crystal & symmetry & method & energy separation between the two highest valence bands [eV] \\
\hline
C$_{24}$H$_{14}$F$_{12}$N$_{4}$O$_{8}$Rh$_{2}$ & #2 & r2SCAN+rVV10 & 0.00 \\
As2 Hg1 O8 Ti1 & #12 & DFT (r2SCAN) & 0.35 \\
thenardite-type Cd$_{2}$SiO$_{4}$ & - & DFT (r2SCAN) & 0.00 \\
Ag3CuS2 & P1 & DFT (r2SCAN) & 0.38 \\
Ag1 Bi1 O1 Se1 & #129 & DFT (r2SCAN) & 0.44 \\
Ag2 Br6 Te1 & #148 & r2SCAN+rVV10 & 0.00 \\
Sr3P3O10Cl & Pnma & DFT (r2SCAN) & 0.00 \\
C$_{15}$H$_{7}$FO$_{2}$ & #2 & r2SCAN+rVV10 & 0.27 \\
C6H13InO3 & P1 & r2SCAN+rVV10 & 0.35 \\
Ag1 Se2 Y1 & #113 & DFT (r2SCAN) & 0.39 \\
Na3SbTe3 & P213 & r2SCAN+rVV10 & 0.00 \\
C$_{21}$H$_{14}$BrClN$_{2}$ & #2 & r2SCAN+rVV10 & 0.00 \\
Cl6 Cs1 Rb2 Tl3 & #12 & r2SCAN+rVV10 & 0.16 \\
Na2HgGeBr6 & R3 & r2SCAN+rVV10 & 0.81 \\
Mg2 Pa1 Rb3 Se6 & #12 & r2SCAN+rVV10 & 0.17 \\
In1 S2 Sc1 & #166 & DFT (r2SCAN) & 1.35 \\
RbSiAsS4 & P21/m & r2SCAN+rVV10 & 0.00 \\
O13 Sc2 Te5 & #2 & r2SCAN+rVV10 & 0.01 \\
O16 Sm1 V4 Y3 & #21 & DFT (r2SCAN) & 0.03 \\
C2H6Br3InSe & Pnma & r2SCAN+rVV10 & 0.00 \\
Cd2TeSe & I-42d & r2SCAN+rVV10 & 0.00 \\
KNa2AcBr6 & R3 & r2SCAN+rVV10 & 0.00 \\
Au1 Ga1 La2 Te5 & #36 & r2SCAN+rVV10 & 0.02 \\
B7 Cs1 Li4 Na2 O14 & #2 & DFT (r2SCAN) & 0.00 \\